We ran MACE-MPA-0 (machine-learned potential) on Zn at the In position (site 2 of 3) in In3Ga5N8 in Cm (1 in 6) and found that its substitution energy E_sub is 0.04 eV.